Computed values

r²SCAN gives F at the Σ13 (510) symmetric tilt grain boundary about [001] in bcc W (one impurity atom per 0.77 nm²) (remark: not checked against measurements; the fracture surfaces are metastable) a free-surface segregation energy from a substitutional site in bulk W (negative if bound) (solute left where the cleavage finds it) of -6.97 eV.